Computed values

PBE predicts that orthorhombic AlGaNP in Pmm2 has a Hill shear modulus of 65.15 GPa, a Young's modulus E in the Hill approximation of 163.9 GPa, a ν_VRH of 0.258, a Vickers hardness HV from an empirical formula of 9.838 GPa, a polycrystalline longitudinal sound velocity of 7.259 km/s and a polycrystalline transverse sound velocity of 4.146 km/s.